Computed values

ordered Ge₀.₅Si₀.₅O₂ (Cmmm, #65), (010) surface, 12.3 Å thick film
functional: DFT (PBE)
calculated minimum vertical band gap: 2.000 eV

ZrSSe (P-3m1), sheet, 4 layers
functional: PBE0@PBE
calculated minimum vertical band gap: 2.978 eV

BC₂N (P222₁, #17), (110) surface, 5.1 Å thick film
functional: MS2
calculated minimum vertical band gap: 1.967 eV

β-lead(II) fluoride, (111) surface, 6.8 Å thick film
functional: HSE06@PBE
calculated minimum vertical band gap: 6.016 eV
expt.: bulk PbF2 (cubic, Fm-3m): band gap = 5.0 eV